First-principles data

With r2SCAN meta-GGA, we obtain for Th₃Pd₃Sn₂Ge (P6₃mc, #186) a magnetization M of 0.00 μB/atom.